r2SCAN predicts that As2 Ca2 Mn2 O1(001) [C2/m, no. 12] has a surface energy per unit area of 0.62 J/m^2.

r2SCAN+rVV10 gives the (210) surface of InBF4 [Pnma] a surface energy per unit area of 0.17 J/m^2.

r2SCAN gives zinc thiogallate(110) [P-42m, no. 111] a surface energy per unit area of 0.66 J/m^2.

r2SCAN+rVV10 predicts that Cd3 S1 Te2(01-14) [P3m1, no. 156] has a surface energy per unit area of 0.37 J/m^2.

r2SCAN gives N4 Nb3 Zr1(10-10) [P-6m2, no. 187] a surface energy per unit area of 2.52 J/m^2.

r2SCAN+rVV10 gives Bi1 Ge1 La1(130) [Cmcm, no. 63] a surface energy per unit area of 0.88 J/m^2.

r2SCAN gives Mn1 Ni6 Zn1(101) [P4/mmm, no. 123] a surface energy per unit area of 2.30 J/m^2.

r2SCAN gives Fe5 Ir3(112) [Cmmm, no. 65] a surface energy per unit area of 2.62 J/m^2.

r2SCAN+rVV10 predicts that the (110) surface of CdZnSi2As4 [I-4] has a surface energy per unit area of 0.82 J/m^2.

r2SCAN predicts that the (111) surface of NbRh [P2/m] has a surface energy per unit area of 2.21 J/m^2.

r2SCAN gives In3 S2 Se2(40-1) [C2/m, no. 12] a surface energy per unit area of 0.20 J/m^2.

r2SCAN predicts that Fe7 Ni3(20-1) [C2/m, no. 12] has a surface energy per unit area of 2.41 J/m^2.

r2SCAN+rVV10 gives the (010) surface of Co3Ga2Ge2 [Immm] a surface energy per unit area of 1.54 J/m^2.

r2SCAN gives the (31-2) surface of Y4Te3S2 [C2/m] a surface energy per unit area of 0.44 J/m^2.

r2SCAN predicts that zirconium digermanide(131) [Cmcm, no. 63] has a surface energy per unit area of 1.27 J/m^2.

r2SCAN predicts that the (103) surface of Mg2CdZnS4 [I-42m] has a surface energy per unit area of 0.74 J/m^2.

r2SCAN predicts that rock salt lanthanum phosphide(100) [Fm-3m, no. 225] has a surface energy per unit area of 0.66 J/m^2.

r2SCAN gives barium cuprate(010) [Cmcm, no. 63] a surface energy per unit area of 0.54 J/m^2.

r2SCAN predicts that the (112) surface of Mg16OTe8S7 [I-4] has a surface energy per unit area of 0.65 J/m^2.

r2SCAN+rVV10 gives Al1 Ge3 Ti2(110) [Amm2, no. 38] a surface energy per unit area of 1.64 J/m^2.

r2SCAN predicts that the (111) surface of Cu2ZrSn [Fm-3m] has a surface energy per unit area of 0.89 J/m^2.

r2SCAN predicts that the (111) surface of NiRh2InB [P4/mmm] (no spin) has a surface energy per unit area of 2.00 J/m^2.

r2SCAN+rVV10 gives the (121) surface of Ag2GeSeS2 [Imm2] a surface energy per unit area of 0.45 J/m^2.

r2SCAN+rVV10 predicts that Bi5 Cd2 Ga1(20-1) [Cm, no. 8] (remark: perhaps lowered by a distortion) has a surface energy per unit area of 0.43 J/m^2.

r2SCAN gives Ac1 Na1 S2(101) [I4_1/amd, no. 141] a surface energy per unit area of 0.49 J/m^2.

r2SCAN predicts that Ca3 F40 Sr1 Ti8(111) [Cm, no. 8] has a surface energy per unit area of 0.19 J/m^2.

r2SCAN predicts that four-layer hexagonal barium ruthenate(11-22) has a surface energy per unit area of 1.09 J/m^2.

r2SCAN gives Ge3 Ni5(001) [C2/c, no. 15] (non-spin-polarized) a surface energy per unit area of 1.53 J/m^2.

r2SCAN gives Ga2 Hf3 Ta1(001) [Fmm2, no. 42] a surface energy per unit area of 2.47 J/m^2.

r2SCAN gives Hf1 O1 Zr2(001) [C2/c, no. 15] a surface energy per unit area of 1.96 J/m^2.

r2SCAN gives Ho2 Ni1 Si3(110) [Fmmm, no. 69] (non-spin-polarized) a surface energy per unit area of 1.45 J/m^2.

r2SCAN+rVV10 predicts that europium(III) iodide(011) [Cmcm, no. 63] (remark: perhaps lowered by a distortion) has a surface energy per unit area of 0.22 J/m^2.